Ta3B2N (Cmmm) by DFT (r2SCAN) → ΔHf -0.87 eV atom⁻¹
HfCo8 (I4/mmm) by DFT (r2SCAN) → ΔHf -0.01 eV atom⁻¹
K2MgV2O7 (P42/mnm) by r2SCAN+U → ΔHf -2.56 eV atom⁻¹
MgNi2O4 (P4122) by r2SCAN+U → ΔHf -1.56 eV atom⁻¹